Compound & Space group & System & Method & Remark & ΔE_f [eV] \\
\hline
hexagonal La₂O₃ & - & neutral oxygen monovacancy (V(O)) (6-fold site), 30-atom simulation cell, O-rich chemical potentials & PBE & - & 6.1 \\
MgGeNSb & P3m1 & neutral nitrogen self-interstitial (Nᵢ), 36-atom supercell, referenced to the pure elements & PBE & doubtful: it includes the strain energy of another functional's geometry & 1.1 \\
Tl3Br2I & P-6m2 & neutral Tl vacancy (next to 3 Br and 3 I), 24-atom cell, from the pure elements & RPBE & - & 2.2 \\
KMo₃Se₃ & P6₃/m & neutral potassium monovacancy (V(K)), 28-atom supercell, referenced to the pure elements & LDA & doubtful & 1.8 \\